First-principles data

[GGA-PBEsol] HfTaB4 (P6/mmm), (11-20) surface, 9.3 Å film: E_surf = 3.09 J/m²
[PET-OMat-S (machine-learned potential)] La3Pt2NiSn3 (P-62m), (10-10) surface, 19.7 Å film: E_surf = 0.89 J/m²
[LDA] Rb2YScS4 (rubidium yttrium scandium sulfide) (P-3m1, trigonal), (11-20) face, 9.8 Å thick layer (remark: doubtful: it includes the strain energy of another functional's geometry): E_surf = 0.69 J/m²
[r2SCAN+SOC] GeSc5Se5 (C2/m, monoclinic), (100) face, 11.4 Å thick layer (remark: doubtful: it includes the strain energy of another functional's geometry): E_surf = 1.31 J/m²